Calculated properties

single Mo-for-Si substitution in the terminating Si plane of NbSi2(10-12), Mo shifts off the site during geometry optimization by rev-vdW-DF2 (remark: this method missed its lab check on pure metals) => substitution energy of Mo for Si relative to bulk Mo and bulk Si 2.42 eV, E_segr from a like site at 4.1 Å depth to this site (negative if exothermic) 0.21 eV
C in place of one Si atom 0.3 Å below the Si-terminated C49-TiSi2(021) surface, axes a < c < b, C relaxes off the site by r²SCAN+rVV10 on rescaled rev-vdW-DF2 geometries (remark: the same calculation in rev-vdW-DF2 missed its lab check on pure metals; the real surface would probably be partly covered by its own adatoms) => formation energy of substitutional C at the Si site with respect to CH4(g) − 2 H2(g) and Si(s) 3.00 eV, E_segr from a like site at 5.1 Å depth to this site (negative if exothermic) -1.38 eV